We ran r2SCAN on an O atom (bonded to 1 Ga and 2 Zn; 3.40 Å from the defect) at an O vacancy holding one H (charge +1; as H on metal; the missing O was bonded to 1 Ga and 2 Zn; nearest metals Zn at 1.8 Å, Zn at 2.6 Å, Ga at 3.5 Å, Zn at 3.6 Å and Zn at 3.6 Å) in amorphous-phase InGaZnO4 (remark: not checked against measurements; a learned potential made the glass; includes a lasting rearrangement of the glass; without the cell's charged background, about 0.2 eV higher per unit of positive charge; with the core hole its sign may differ) and found that its initial-state ΔBE(O 1s) vs. the O mean in the defect-free film is -0.15 eV and its initial-state O 1s core-level binding energy shift relative to the same atom in the defect-free structure is -0.17 eV.
When an O atom (bonded to 2 In, 1 Ga and 1 Zn; 2.83 Å from the defect) at interstitial H (charge -1; as H on metal; nearest metals In at 1.8 Å, Ga at 2.6 Å, Zn at 2.7 Å, Zn at 2.7 Å and In at 2.7 Å) in amorphous 2:1:1 indium-gallium-zinc oxide is calculated with r2SCAN (remark: not checked against measurements; a learned potential made the glass; usually not the lowest form at this charge; includes a lasting rearrangement of the glass; without the cell's charged background, about 0.2 eV higher per unit of positive charge; with the core hole its sign may differ), the initial-state ΔBE(O 1s) vs. the O mean in the defect-free film is 0.00 eV and the initial-state O 1s core-level binding energy shift relative to the same atom in the defect-free structure is -0.14 eV.
When an O atom (bonded to 1 In, 1 Ga and 1 Zn; 3.38 Å from the defect) at an O vacancy (charge 0; the missing O was bonded to 1 In and 3 Zn; nearest metals In at 1.2 Å, Zn at 2.0 Å, Zn at 2.4 Å, Zn at 2.8 Å and Zn at 3.3 Å) in amorphous 3:1:1 indium-gallium-zinc oxide is calculated with r2SCAN (remark: not checked against measurements; a learned potential made the glass; with the core hole its sign may differ), the initial-state ΔBE(O 1s) vs. the O mean in the defect-free film is 0.15 eV and the initial-state O 1s core-level binding energy shift relative to the same atom in the defect-free structure is -0.08 eV.
We ran r2SCAN on an O atom (bonded to 1 In and 3 Zn; 3.50 Å from the defect) at an O vacancy holding two H (charge 0; as two H on metals; the missing O was bonded to 3 In; nearest metals In at 2.0 Å, In at 2.3 Å, In at 2.8 Å, Zn at 3.5 Å and Zn at 3.6 Å) in amorphous In-Zn-O with In:Zn = 1:5 (remark: not checked against measurements; a learned potential made the glass; with the core hole its sign may differ) and found that its initial-state ΔBE(O 1s) vs. the O mean in the defect-free film is 0.27 eV and its initial-state O 1s core-level binding energy shift relative to the same atom in the defect-free structure is 0.00 eV.
When an O atom (bonded to 2 In and 1 Ga; 1.80 Å from the defect) at interstitial H (charge +1; as a hydroxyl; nearest metals Zn at 2.5 Å, Zn at 2.6 Å, Ga at 2.7 Å, In at 2.7 Å and In at 2.9 Å) in amorphous 2:2:1 indium-gallium-zinc oxide is calculated with r2SCAN (remark: not checked against measurements; a learned potential made the glass; without the cell's charged background, about 0.2 eV higher per unit of positive charge; with the core hole its sign may differ), the initial-state ΔBE(O 1s) vs. the O mean in the defect-free film is 0.07 eV and the initial-state O 1s core-level binding energy shift relative to the same atom in the defect-free structure is 0.36 eV.
We ran r2SCAN on an O atom (bonded to 1 In and 3 Zn; 2.51 Å from the defect) at an O vacancy holding one H (charge -1; as H on metal; the missing O was bonded to 2 In and 2 Zn; nearest metals In at 1.6 Å, In at 1.9 Å, In at 2.5 Å, Zn at 2.5 Å and Zn at 2.8 Å) in amorphous 5:1:6 indium-gallium-zinc oxide (remark: not checked against measurements; a learned potential made the glass; it may ionize in a larger cell; metals trap two of the electrons, and in HSE06 such forms are almost never as stable as charge +1; includes a lasting rearrangement of the glass; without the cell's charged background, about 0.2 eV higher per unit of positive charge; with the core hole its sign may differ) and found that its initial-state ΔBE(O 1s) vs. the O mean in the defect-free film is -0.29 eV and its initial-state O 1s core-level binding energy shift relative to the same atom in the defect-free structure is -0.02 eV.
We ran r2SCAN on an O atom (bonded to 2 Ga and 1 Zn; 3.19 Å from the defect) at interstitial H (charge +1; as a hydroxyl; nearest metals Ga at 2.4 Å, Ga at 2.6 Å, Zn at 2.6 Å, Zn at 2.6 Å and Zn at 2.6 Å) in amorphous Ga-Zn-O with Ga:Zn = 1:1 (remark: not checked against measurements; a learned potential made the glass; includes a lasting rearrangement of the glass; without the cell's charged background, about 0.2 eV higher per unit of positive charge; with the core hole its sign may differ) and found that its initial-state ΔBE(O 1s) vs. the O mean in the defect-free film is 0.03 eV and its initial-state O 1s core-level binding energy shift relative to the same atom in the defect-free structure is -0.06 eV.
We ran r2SCAN on an O atom (bonded to 1 In, 1 Ga and 2 Zn; to 1 In, 1 Ga and 1 Zn without the defect; 3.54 Å from the defect) at an O vacancy holding one H (charge -1; as H on metal; the missing O was bonded to 2 In and 2 Zn; nearest metals Zn at 1.6 Å, In at 1.9 Å, Zn at 2.3 Å, In at 2.8 Å and Zn at 3.5 Å) in amorphous In-Ga-Zn oxide (In:Ga:Zn = 1:1:2) (remark: not checked against measurements; a learned potential made the glass; metals trap two of the electrons, and in HSE06 such forms are almost never as stable as charge +1; without the cell's charged background, about 0.2 eV higher per unit of positive charge; with the core hole its sign may differ) and found that its initial-state ΔBE(O 1s) vs. the O mean in the defect-free film is -0.14 eV and its initial-state O 1s core-level binding energy shift relative to the same atom in the defect-free structure is 0.16 eV.
When an O atom (bonded to 1 In, 1 Ga and 2 Zn; 2.52 Å from the defect) at an O vacancy (charge 0; the missing O was bonded to 2 In, 1 Ga and 1 Zn; nearest metals In at 1.6 Å, In at 2.0 Å, Zn at 2.5 Å, Ga at 2.8 Å and Zn at 3.6 Å) in amorphous 5:1:3 indium-gallium-zinc oxide is calculated with r2SCAN (remark: not checked against measurements; a learned potential made the glass; with the core hole its sign may differ), the initial-state ΔBE(O 1s) vs. the O mean in the defect-free film is 0.56 eV and the initial-state O 1s core-level binding energy shift relative to the same atom in the defect-free structure is 0.29 eV.
We ran r2SCAN on an O atom (neighbours Zn at 1.92 Å (which has 4 O), Zn at 2.08 Å (4 O), In at 2.17 Å (6 O), In at 2.24 Å (5 O); 1.94 Å from the defect) at an O vacancy (charge +2; the missing O was bonded to 2 In and 1 Zn; nearest metals Zn at 2.0 Å, In at 2.3 Å, In at 2.6 Å, Ga at 3.2 Å and Zn at 3.3 Å) in amorphous In-Ga-Zn oxide (In:Ga:Zn = 3:1:2) (remark: not checked against measurements; a learned potential made the glass; without the cell's charged background, about 0.2 eV higher per unit of positive charge; with the core hole its sign may differ) and found that its initial-state ΔBE(O 1s) vs. the O mean in the defect-free film is 0.63 eV and its initial-state O 1s core-level binding energy shift relative to the same atom in the defect-free structure is 1.37 eV.
When an O atom (bonded to 3 Ga; 2.94 Å from the defect) at an O vacancy holding one H (charge -1; as H on metal; the missing O was bonded to 3 Ga; nearest metals Ga at 1.4 Å, Zn at 2.0 Å, Ga at 2.3 Å, Zn at 3.0 Å and Ga at 3.2 Å) in amorphous In-Ga-Zn oxide (In:Ga:Zn = 1:2:1) is calculated with r2SCAN (remark: not checked against measurements; a learned potential made the glass; metals trap two of the electrons, and in HSE06 such forms are almost never as stable as charge +1; without the cell's charged background, about 0.2 eV higher per unit of positive charge; with the core hole its sign may differ), the initial-state ΔBE(O 1s) vs. the O mean in the defect-free film is 0.28 eV and the initial-state O 1s core-level binding energy shift relative to the same atom in the defect-free structure is 0.31 eV.
When an O atom (bonded to 2 Ga and 1 Zn; to 3 Ga and 1 Zn without the defect; 2.16 Å from the defect) at an O vacancy (charge +2; the missing O was bonded to 1 Ga and 2 Zn; nearest metals Ga at 1.8 Å, Zn at 2.6 Å, Zn at 3.0 Å, Zn at 3.3 Å and Zn at 3.5 Å) in amorphous In-Ga-Zn oxide (In:Ga:Zn = 1:3:6) is calculated with r2SCAN (remark: not checked against measurements; a learned potential made the glass; includes a lasting rearrangement of the glass; without the cell's charged background, about 0.2 eV higher per unit of positive charge; with the core hole its sign may differ), the initial-state ΔBE(O 1s) vs. the O mean in the defect-free film is 0.86 eV and the initial-state O 1s core-level binding energy shift relative to the same atom in the defect-free structure is 0.85 eV.
We ran r2SCAN on an O atom (bonded to 4 In; 3.17 Å from the defect) at an O vacancy holding one H (charge +1; as H on metal; the missing O was bonded to 3 In; nearest metals In at 1.9 Å, In at 2.3 Å, In at 2.4 Å, In at 3.4 Å and In at 4.0 Å) in amorphous-phase In2O3 (remark: not checked against measurements; a learned potential made the glass; without the cell's charged background, about 0.2 eV higher per unit of positive charge; with the core hole its sign may differ) and found that its initial-state ΔBE(O 1s) vs. the O mean in the defect-free film is -0.25 eV and its initial-state O 1s core-level binding energy shift relative to the same atom in the defect-free structure is 0.12 eV.
We ran r2SCAN on an O atom (neighbours Ga at 1.86 Å (which has 4 O), Ga at 1.87 Å (4 O), Zn at 2.32 Å (5 O), In at 2.42 Å (4 O); 3.23 Å from the defect) at an O vacancy (charge 0; the missing O was bonded to 1 In and 1 Ga; nearest metals Ga at 1.6 Å, In at 1.7 Å, Ga at 2.8 Å, Zn at 3.0 Å and Ga at 3.7 Å) in amorphous 1:4:1 indium-gallium-zinc oxide (remark: not checked against measurements; a learned potential made the glass; with the core hole its sign may differ) and found that its initial-state ΔBE(O 1s) vs. the O mean in the defect-free film is -0.07 eV and its initial-state O 1s core-level binding energy shift relative to the same atom in the defect-free structure is -0.35 eV.
When an O atom (bonded to 4 In; 3.11 Å from the defect) at an O vacancy (charge +2; the missing O was bonded to 3 In and 1 Zn; nearest metals Zn at 2.5 Å, In at 2.6 Å, In at 2.7 Å, In at 2.7 Å and In at 3.0 Å) in amorphous In-Zn-O with In:Zn = 5:1 is calculated with r2SCAN (remark: not checked against measurements; a learned potential made the glass; without the cell's charged background, about 0.2 eV higher per unit of positive charge; with the core hole its sign may differ), the initial-state ΔBE(O 1s) vs. the O mean in the defect-free film is 0.94 eV and the initial-state O 1s core-level binding energy shift relative to the same atom in the defect-free structure is 0.25 eV.
When an O atom (bonded to 2 In and 1 Zn; 3.80 Å from the defect) at interstitial H (charge -1; as a hydroxyl; nearest metals In at 2.6 Å, Zn at 2.7 Å, In at 2.7 Å, In at 2.7 Å and In at 2.8 Å) in amorphous 2:1:2 indium-gallium-zinc oxide is calculated with r2SCAN (remark: not checked against measurements; a learned potential made the glass; it may ionize in a larger cell; metals trap two of the electrons, and in HSE06 such forms are almost never as stable as charge +1; includes a lasting rearrangement of the glass; without the cell's charged background, about 0.2 eV higher per unit of positive charge; with the core hole its sign may differ), the initial-state ΔBE(O 1s) vs. the O mean in the defect-free film is -0.89 eV and the initial-state O 1s core-level binding energy shift relative to the same atom in the defect-free structure is -0.39 eV.